formula	space group	case	theory	remark	maximum zone-center phonon frequency (no LO-TO splitting) [cm^-1]
Cd₂Sn₄Se₅Te	P3m1, trigonal	-	MACE-MPA-0 (machine-learned potential)	without LO-TO splitting	146
Ca₃ZnO₄	Cmmm, orthorhombic	uniaxially strained by -1.6% along [001]	r²SCAN	without LO-TO splitting	532
HfAuMg₂	F4̄3m, cubic	-	HSE06	without LO-TO splitting	289
NbTi₂C₂	R3̄m, rhombohedral	-	PBEsol	without LO-TO splitting	638
GaAuBi₂	R3m, rhombohedral	pressurized to 6 GPa	HSE06	without LO-TO splitting	209
LaHF₂	R3m, rhombohedral	-	rVV10	without LO-TO splitting	1249
Al₂Se₅	C2/m, monoclinic	-	HSE06+D3(BJ)	without LO-TO splitting	470
Al₃AsSb₂	I4̄m2, tetragonal	uniaxially strained by -1.5% along [001]	PBEsol	without LO-TO splitting	348